DFT results

SnGeC12 [R3m] by AM05 => density of states within about 0.4 eV of the Fermi level 0.103 states/eV per atom